| compound | space group | theory | remark | largest atomic moment [μB] | magnetisation [T] | size of the spin polarisation at Fermi level [%] |
|---|---|---|---|---|---|---|
| BaRuI6 | P-1 | r²SCAN | the magnetic order is undecided | 0.89 | 0.00 | 0.00 |